DFT results

PBEsol run on NbSi5C6 [P3m1], +0.8% biaxial strain in the (0001) plane finished: out-of-plane strain normal to (0001) = -0.269 %
r2SCAN run on Ge5Si [P-3m1], -1% biaxial strain in the (0001) plane finished: out-of-plane strain normal to (0001) = 0.260 %
r2SCAN run on α-Mg3Sb2, -1.5% biaxial strain in the (0001) plane finished: out-of-plane strain normal to (0001) = 0.744 %
PBE+D3(BJ) run on Bi2Te3 [R-3m], +1.5% biaxial strain in the (0001) plane finished: out-of-plane strain normal to (0001) = -1.621 %
PBEsol run on Ca3Ag3PAs2 [P-6], +1.2% biaxial strain in the (0001) plane finished: out-of-plane strain normal to (0001) = -0.881 %
PBEsol run on CoNiCu2 [P3m1], -0.8% biaxial strain in the (0001) plane finished: out-of-plane strain normal to (0001) = 0.506 %
PBEsol run on In4Al3P3As4 [R3m], +1% biaxial strain in the (0001) plane finished: out-of-plane strain normal to (0001) = -0.571 %
PBE run on Mg2AuCu3 [R-3m], +0.75% biaxial strain in the (0001) plane finished: out-of-plane strain normal to (0001) = -0.533 %
PBE+D3(BJ) run on NbW3S8 [P-6m2], +2.4% biaxial strain in the (0001) plane finished: out-of-plane strain normal to (0001) = -0.645 %
PBE run on Ni4GeSi3 [R3], +0.5% biaxial strain in the (0001) plane finished: out-of-plane strain normal to (0001) = -0.538 %
rev-vdW-DF2 run on WVS2Se2 [P3m1], +1.2% biaxial strain in the (0001) plane finished: out-of-plane strain normal to (0001) = -0.500 %
PBEsol run on ZrTiVN [P-6m2], -2% biaxial strain in the (0001) plane finished: out-of-plane strain normal to (0001) = 1.324 %
rev-vdW-DF2 run on Ge2SbAuTe5 [P3m1], -1% biaxial strain in the (0001) plane finished: out-of-plane strain normal to (0001) = 1.419 %
PBEsol run on TlBiSe2 [R-3m], +1% biaxial strain in the (0001) plane finished: out-of-plane strain normal to (0001) = -1.161 %
r2SCAN run on GaSc3O6 [R3], +0.5% biaxial strain in the (0001) plane finished: out-of-plane strain normal to (0001) = -0.449 %
rev-vdW-DF2 run on SnReSe4 [P-6m2], -0.8% biaxial strain in the (0001) plane finished: out-of-plane strain normal to (0001) = 0.645 %
PBEsol run on GeSi2 [P-3m1], +3.6% biaxial strain in the (0001) plane finished: out-of-plane strain normal to (0001) = -1.364 %
PBE run on Co2CrFe3O8 [R-3m], -0.75% biaxial strain in the (0001) plane finished: out-of-plane strain normal to (0001) = 0.619 %
PBE+D3(BJ) run on tetradymite-type Sb2SeTe2, +1.6% biaxial strain in the (0001) plane finished: out-of-plane strain normal to (0001) = -1.722 %
PBEsol run on Ba2LaTaO6 [R-3], -1% biaxial strain in the (0001) plane finished: out-of-plane strain normal to (0001) = 1.130 %
PBEsol run on GeSi3C4 [P3m1], +0.75% biaxial strain in the (0001) plane finished: out-of-plane strain normal to (0001) = -0.162 %
PBE run on alpha-MnTe [P6_3/mmc], -2% biaxial strain in the (0001) plane finished: out-of-plane strain normal to (0001) = 1.720 %
PBE+D3(BJ) run on InGaSe2 [R3m], -0.8% biaxial strain in the (0001) plane finished: out-of-plane strain normal to (0001) = 0.502 %
PBEsol run on Mo2Co2NiSi4 [P3m1], -3% biaxial strain in the (0001) plane finished: out-of-plane strain normal to (0001) = 2.829 %